We ran r2SCAN meta-GGA on the (130) face of orthorhombic Ti3PtN (space group Cmcm) (slab: large) and found that its DFT-r2SCAN adsorption energy of atomic fluorine is -2.55 eV. We ran r2SCAN meta-GGA on the (01-18) face of rhombohedral ordered Hf0.25Zr0.75N (space group R-3m) and found that its DFT-r2SCAN adsorption energy of atomic fluorine is -2.722 eV. We ran r2SCAN meta-GGA on the (210) face of orthorhombic HfCuSi (space group Pnma) and found that its DFT-r2SCAN adsorption energy of atomic fluorine is -2.132 eV. We ran r2SCAN meta-GGA on tetragonal Hf2N (space group P42/mnm) and found that its DFT-r2SCAN adsorption energy of atomic fluorine is -3.588 eV. When the (103) face of tetragonal NdNi2Ge2 (space group I4/mmm) is calculated with r2SCAN meta-GGA, the DFT-r2SCAN adsorption energy of atomic fluorine is -1.719 eV. We ran r2SCAN meta-GGA on the (112) face of monoclinic Ti2CuSi2 (space group C2/m) (slab: large) and found that its DFT-r2SCAN adsorption energy of atomic fluorine is -1.87 eV. When MgCu4Sn (space group F-43m) is calculated with r2SCAN meta-GGA (remark: −1.58 eV and −1.37 eV on other faces), the DFT-r2SCAN adsorption energy of atomic fluorine is -0.965 eV. We ran r2SCAN meta-GGA on HfTiRu2 (space group P4/mmm) and found that its DFT-r2SCAN adsorption energy of atomic fluorine is -2.20 eV.